Within PBEsol, the band of the skeletal bend at CH bonded to two C and Ru (mixed with the skeletal bend at Ru bonded to two C and 9 Ru; bend of CH bonded to two C and Ru; the higher in wavenumber of 2 such; one mode per cell) at the reacting site before the step C5H5* → C5H4* + H* (earlier: Cp is adsorbed alone) on Ru(0001) (clean) (1.0 nm² cell) (remark: not checked against measurements) is found to have an I_IR per cell (E ⊥ surface) of 0.0 km/mol.